| formula | symmetry | functional | volume [Å^3/atom] |
|---|---|---|---|
| Rb3Tl3PbCl8 | R-3m | r²SCAN+rVV10 | 35.5 |